Calculated properties

Formula; Symmetry; Case; Method; Ionization energy [eV]
Ca2Hf3O8; C2/m; (100) surface, 5.2 Å film; HSE06; 5.07
Ba4AsBr5 (100) surface; #71; slab thickness = 4.9 Å; r²SCAN+rVV10; 3.81
Cs2KIrF6 (110) surface; #225; slab thickness = 6.4 Å; BLYP; 3.33
LiCaBi (100) surface; #62; slab thickness = 7.7 Å; GGA-PBEsol; 3.55